First-principles data

FeAs4 (C2221, no. 20) by DFT (r2SCAN) -> highest polar longitudinal frequency 342 cm-1
AlZn2O2N (Cmc21, no. 36) by DFT (r2SCAN) -> highest polar longitudinal frequency 852 cm-1
GaAlB2O6 (R-3, no. 148) by DFT (r2SCAN) -> highest polar longitudinal frequency 1437 cm-1
MgY2F8 (C2/m, no. 12) by DFT (r2SCAN) -> highest polar longitudinal frequency 693 cm-1
Bi4Ti3O12 (Cc) by DFT (r2SCAN) -> highest polar longitudinal frequency 876 cm-1
columbite-type V2MgO6 by DFT (r2SCAN) -> highest polar longitudinal frequency 955 cm-1
ZnCl2 (Pna21) by r2SCAN and r2SCAN+rVV10 -> highest polar longitudinal frequency 329 cm-1
InCdPSe (R3m, no. 160) by r2SCAN and r2SCAN+rVV10 -> highest polar longitudinal frequency 333 cm-1
ZnCN2 (R-3m, no. 166) by DFT (r2SCAN) -> highest polar longitudinal frequency 2247 cm-1
BaVS3 (Cmc21) by r2SCAN and PBEsol+U -> highest polar longitudinal frequency 488 cm-1
TiMg4N4 (P-1, no. 2) by DFT (r2SCAN) -> highest polar longitudinal frequency 823 cm-1
MgSrB2O5 (P21/c, no. 14) by DFT (r2SCAN) -> highest polar longitudinal frequency 1484 cm-1